N1 Pt1 V3 in C2/m, No. 12, (100) face, d_slab = 17.6 Å
functional: HSE06 hybrid DFT
work function: 4.90 eV

LuSn2 in Cmcm, (001) surface, 6.4 Å film
functional: r2SCAN+SOC
work function: 4.06 eV